Computed values

We ran rev-vdW-DF2 on H₂ on Mo(110) with 6.2 preadsorbed I atoms per nm² (surface cell area 1.12 nm²) (remark: this method missed its lab check on clean surfaces) and found that its adsorption energy (negative if bound) is -0.18 eV.

We ran harmonic transition-state theory on RPBE//rev-vdW-DF2 on H₂O₂(ads) → OOH(ads) + H(ads) on Rh(111) at a CO precoverage of 9.9 nm⁻² (surface cell area 1.01 nm²) and found that its log10 of the reaction probability per collision from the gas (300 °C, if the layer doesn't block it) is -16.8.

We ran r2SCAN ΔSCF on r2SCAN+rVV10 geometries on a Si atom (bonded to 4 Cl, and to N of the surface) of intact adsorbed SiCl4 on silicon (100) surface (2×1) whose dimers each carry one hydrogen atom and one NH₂ group, with all the groups on the same side of the row (surface coverage 0.85 nm⁻²) (remark: its lab check passed, but had no case like this) and found that its initial-state part of the Si 2p3/2 shift (relative to the substrate's own line) is 3.06 eV.

We ran PBE0-D3(BJ)//ωB97X-D3(BJ) on the gas-phase reaction Pt(CH₃)₂(cod) + SiHCl₃ → Pt(SiCl₃)(CH₃)(cod) + CH₄ (cod: 1,5-cyclooctadiene) (remark: not checked against measurements) and found that its reaction enthalpy at 298 K is -137.0 kJ/mol.

When an ordered monolayer of the phosphonic acid C8H19O3P (R-PO(OH)2 → RPO3H* + ½ H2, R = octyl) on Ni(111) (clean surface) (4.81 molecules per square nanometre, with 1 in the computational cell) is calculated with rev-vdW-DF2 (remark: this kind of calculation missed its lab check), the monolayer thickness (from the uncoated surface's top atom to the molecules', not counting H) is 12.7 Å.

When a loss peak (mostly the O-H stretch of hydrogen-bonded OH bonded to Si; the highest in wavenumber of 3 such) in the infrared difference spectrum (after less before, reacting groups only, field normal to the surface, 20 cm-1 line width) of the step Si-O-H* + HfCl4 → Si-O-HfCl3* + HCl (earlier: SiCl4 binds at O-H and loses Cl as HCl, then H2O replaces the grafted group's Cl with OH, releasing HCl (three times)) on OH-terminated α-cristobalite SiO₂(101) with 4.9 single Si-OH groups per nm² (cell area 1.6 nm²) is calculated with r2SCAN+rVV10 (remark: not checked against measurements; the product may have lower forms), the infrared intensity lost (per cell, as that of one line of the same height) is 130 km/mol.

When interstitial H in cubic yttria [Ia3̄, cubic] (net magnetization 1 μB (q = 0), 0 μB (q = -1), metastable geometry for q = 0) is calculated with HSE (remark: one charge is never the lowest (negative U); such barriers missed their lab check, and real ones can be far lower), the classical capture barrier from the configuration-coordinate curves (electron capture at charge 0) is 0.89 eV and the Marcus capture barrier (electron capture at charge 0) is 1.13 eV.

When Mg impurity in zirconium diboride (ZrB₂) [P6/mmm, hexagonal] (chemical potentials bounded by the elemental phases or spontaneous vacancy formation, competing compounds not considered) is calculated with r²SCAN (remark: not checked against measurements; may not be converged with the cell's size; this route is in doubt), the equilibrium activation energy of diffusion as an interstitial, from its most stable site (Zr-rich) is 9.96 eV and the equilibrium activation energy of diffusion as an interstitial, from its most stable site (B-rich) is 13.16 eV.

We ran RPBE on r2SCAN geometries on a substitutional Zn impurity at the Rh site in rhodium silicide (RhSi) [Pnma, orthorhombic] (chemical potentials bounded by the elemental phases or spontaneous vacancy formation, competing compounds not considered) (remark: not checked against measurements) and found that its solution energy (Rh-rich, Zn from bulk Zn) is 1.98 eV and its solution energy (Si-rich, Zn from bulk Zn) is 0.40 eV.

We ran optB88-vdW//rev-vdW-DF2 on decomposition of adsorbed CH₃N(CH₃)CH₂CH₂NCH₂ to adsorbed CH₃N(CH₃)CH₂CH₂N and adsorbed CH₂ on Co/Si-terminated CoSi₂(110) (remark: the same calculation in rev-vdW-DF2 missed its lab check) and found that its activation barrier from the adsorbed reactant is 0.85 eV and its energy of the transition state relative to the gas-phase reactant is -1.85 eV.

We ran r2SCAN on HSE06 geometries on a substitutional Mn impurity at the Ga site in beta-gallium(III) oxide [C2/m, monoclinic] (charge -1, spin 5/2, on the Ga site with 6 O at a mean 2.00 Å, about Cs symmetry, nucleus: Mn with 6 O at 2.06 to 2.25 Å, part of the defect and with the most spin) and found that its net spin on the atom (in its Voronoi cell) is 4.575 electrons.

When tetragonal (P42/nmc) HfO2 with La on 12.5% of the cation sites and F on 6.25% of the anion sites (stress-free, one quasi-random Hf28La4O60F4 cell) is calculated with r²SCAN (remark: the same calculation in r2SCAN+rVV10 missed its lab check; the tetragonal cell is distorted, and is tetragonal only on average), the mean static permittivity (at fixed strain) is 28.1, the lowest principal static permittivity (at fixed strain) is 26.4, the middle principal static permittivity (at fixed strain) is 27.8 and the highest principal static permittivity (at fixed strain) is 30.1.

We ran DD-RSH-CAM on a substitutional Mg impurity at the Al site in Al₂SbAs [P4̄m2, tetragonal] (ordered alloy) (remark: spin-orbit coupling matters here, and is left out; may be too deep; not converged with the cell's size; this method missed its lab check) and found that its transition level above valence band (0/-1) is 0.36 eV and its transition level below conduction band (0/-1) is 1.06 eV.

When a Zn atom (bonded to 4 O; 3.74 Å from the defect) at interstitial H (charge -1; as H on metal; nearest metals Zn at 1.7 Å, Zn at 1.8 Å, Zn at 1.9 Å, Zn at 2.6 Å and Zn at 3.3 Å) in Ga-Zn-O in the amorphous phase (Ga:Zn at. ratio 1:2) is calculated with HSE06 on r2SCAN geometries (remark: such values missed their lab check; a learned potential made the glass; usually not the lowest form at this charge; the sign means little, as η is near 1), the quadrupole coupling C_Q of ⁶⁷Zn is -18.2 MHz.

When the N dopant at the O site of amorphous In-Ga-O with cation ratio In:Ga = 1:5 (Ga–O bond distances of 1.84, 1.90 and 1.98 Å at this oxygen site before the defect is introduced) is calculated with HISS (remark: a learned potential made the glass; not checked against measurements, and a related check on crystals missed; one site in one model; includes a lasting rearrangement of the glass), the reaction energy of filling the O vacancy (negative if favourable) (from ½N2, charge +2 when empty and -1 when filled, Fermi level at the conduction band minimum) is -0.97 eV.

When the layered hexagonal polymorph of Al₀.₇₅Sc₀.₂₅N (kept unbuckled) containing 2.08% beryllium in its cation sublattice and 2.08% oxygen in its anion sublattice (zero external stress, random alloy modelled by one Al₃₅Sc₁₂BeN₄₇O SQS) is calculated with LDA (remark: not checked against measurements), the energy relative to the wurtzite phase is 71.7 meV per formula unit.

When a substitutional Co impurity at the Mg site in rock-salt magnesia (charge 0, spin 3/2, about D2h symmetry, nucleus: O with 5 Mg at 2.08 to 2.10 Å and 1 Co at 2.13 Å, 2.13 Å from the atom with the most spin, mean of 4 alike) is calculated with HSE, the principal ¹⁷O hyperfine value (smallest in size) is -8.56 MHz, the principal ¹⁷O hyperfine value (middle in size) is -9.59 MHz, the principal ¹⁷O hyperfine value (largest in size) is -17.4 MHz and the core-polarization part of the isotropic ¹⁷O hyperfine coupling is 1.83 MHz.

When Si-terminated NbSi₂(101̄2) with one Nb atom 0.7 Å below the surface replaced by Ru is calculated with rev-vdW-DF2, the distance from Ru to the nearest Nb is 3.02 Å.

We ran ωB97M-V/C-PCM//B3LYP-D4 on the aqueous cleavage of the Sn-O bond of Sn(OH)3-OSn(OH)3 (a cluster model of SnO2) by acid hydrolysis with H3O⁺ (6 further explicit waters, etchant at 1 mol/L, hydrolysis) (remark: this method missed its lab check; the metal has fewer neighbors than in many solids, so may react far more easily than its film; the metal may hold too few waters; ωB97M-V's barriers on metals are below measured ones; forms with a further bridge, which can be much lower, were left out) and found that its Gibbs energy barrier at 25 °C (largest rise from the reactants or any minimum reached first) is 75.5 kJ/mol and its log10 of the Eyring rate per bond in s⁻¹ (25 °C, 1 mol/L of etchant) is -0.4.

When a pair made of an As vacancy and a substitutional C impurity at the As site in zinc-blende gallium(III) arsenide (net magnetization 0 μB (q = +2), 1 μB (q = +1)) is calculated with DD-r2SCAN (remark: one charge is never the lowest (negative U); other motions may carry the capture; such barriers missed their lab check, and real ones can be far lower), the Marcus capture barrier (electron capture at charge +2) is 0.13 eV.

When P42/nmc tetragonal Hf₀.₅Zr₀.₅O₂:(Al,H), Al on 3.12% of cation sites, H on 1.56% of anion sites (zero external stress, random alloy modelled by one Zr₁₆Hf₁₅AlO₆₃H SQS) is calculated with r2SCAN+rVV10 (remark: not checked against measurements; the cell is held, and may deform if free), the mean optical permittivity is 4.91.

We ran CCSD(T)//ωB97X-D3(BJ) on the gas-phase dissociative ionization e⁻ + BBr₃(thf) → BBr₃⁺ + THF + 2 e⁻ (thf: tetrahydrofuran) (remark: not checked against measurements) and found that its thermochemical threshold energy at 0 K is 11.35 eV.

We ran rev-vdW-DF2//r2SCAN+rVV10 on the ligand transfer F* + SiCl4 → Cl* + SiFCl3, which hands Cl to a top Ca atom (originally bonded to 7 F) on (111) CaF₂ (1.52 nm² surface cell) (remark: r2SCAN+rVV10 missed its lab check on barriers) and found that its activation barrier (from the start of the path) is 0.49 eV.

We ran rev-vdW-DF2 on solid Fe(C20H28) (C20H28 has SMILES CC(C)(C)C([c-]1cccc1)C([c-]1cccc1)C(C)(C)C) (molecular crystal of Pbca symmetry, primitive cell containing 8 formula units) (remark: this method missed its lab check on differences between like compounds; this functional's sublimation energies depend on the pseudopotentials) and found that its static sublimation energy (no vibrations) is 123.9 kJ/mol, its sublimation enthalpy at 298 K (estimated as the static energy minus 2RT) is 119.0 kJ/mol, its energy to separate the crystal into unrelaxed molecules is 125.8 kJ/mol and its energy change of a free molecule on relaxing from its shape in the crystal is -1.8 kJ/mol.

When GaAlAs₂ in the P-4m2 structure with 6.25% Se occupancy of the As sublattice (1.4×10²¹ cm⁻³) (ordered alloy, neutral dopants in a periodic supercell, undoped r2SCAN lattice parameters, without SOC) is calculated with LAK on r2SCAN geometries (remark: the same calculation in HSE06 missed its lab check), the calculated change in the band gap on doping (between the host-like band edges) is 0.009 eV.

We ran HSE06-D3(BJ) on r2SCAN+rVV10 geometries on monolayer PtSSe on monolayer HfS₂, Se-Pt-S from the bottom, in the stacking halfway between AbC AcB and AbC BaC (stacking sequence read from the bottom up, capital letters denote anions, lattice-matched by strain) (remark: not checked against measurements; sensitive to the layer spacing, which this method didn't relax) and found that its energy relative to AbC AcB stacking is 31.97 meV per unit cell.

We ran r2SCAN+rVV10 on the reaction Co* + 2 CH3COOH(g) → Co vacancy holding 2 H + Co(CH3COO)2(g) at a top Co atom (originally bonded to 5 O) on clean CoO(100) (1.42 nm² surface cell) (remark: this method missed its lab check on which materials etch; a structure isn't fully relaxed; another spin state is close in energy) and found that its overall reaction energy per atom removed is 0.35 eV.

When the reaction Ir(hfac)(CO)2* → Ir(CO)2* + hfac* on Ir(111) precovered with 6.2 CH3 per nm² (1.61 nm² cell, hfac: hexafluoroacetylacetonate) is calculated with harmonic transition-state theory on rev-vdW-DF2 (remark: this method missed its lab check on clean surfaces' barriers; the barrier may be too high, as the path starts above the reactants' lowest state; may be too fast, as any rise to the separated fragments isn't counted), the log10 of the forward rate constant in s⁻¹ (200 °C) is -9.0, the log10 of the forward rate constant in s⁻¹ (300 °C) is -5.2, the log10 of the forward rate constant in s⁻¹ (400 °C) is -2.5 and the log10 of the reaction probability per collision from the gas (300 °C, if the layer doesn't block it) is -9.5.

We ran DD-r2SCAN on Fe on Ga's site next to interstitial H in wurtzite GaN [P63mc] (net spin 5 μB at charge +1 and 4 μB at charge 0, in a metastable form at charge +1) and found that its transition level above valence band (+1/0) is 1.34 eV and its transition level below conduction band (+1/0) is 2.35 eV.

When the band of the O-H stretch of OH bonded to three Ti (4 modes per cell) on O-capped TiN(111), 1 ML O at next-layer N sites, H on one O in three (cell area 0.9 nm²) is calculated with r2SCAN+rVV10 (remark: not checked against measurements; an idealized termination), the infrared intensity (per cell, field normal to the surface) is 180 km/mol.

When the ligand transfer F* + Al(C2H5)3 → C2H5* + AlF(C2H5)2, which hands C2H5 to a top Hf atom (originally bonded to 5 F and 1 O) on non-crystalline HfO₂ with 6.7 F atoms per square nanometre (1.19 nm² surface cell) is calculated with r2SCAN+rVV10 (remark: this method missed its lab check on barriers; a higher saddle may lie on the way; a lower path may exist; a more strongly bound state lies off this path; one patch of a glass that a learned potential made; the barrier may be largely the molecule's release from another site; the surface is metastable, as it has a lower form), the overall barrier (largest rise from any state to a later one, desorption included) is 1.94 eV.

When a Ga atom (bonded to 1 O at 1.83 Å and 2 As at 2.45 to 2.47 Å; 3.2 Å from the defect's centre; 0.6 Å into the In0.5Ga0.5As from the interface) at an O vacancy (charge 0; 0.8 Å into the amorphous Al2O3 from the interface) in a stack of Al₂O₃/In₀.₅Ga₀.₅As(001) stack (cation-terminated substrate) is calculated with HSE (remark: one small model of the interface; the alloy is an ordered stand-in; atoms move off their sites), the intrinsic-atomic-orbital (IAO) charge of Ga (ground state) is 0.59 e.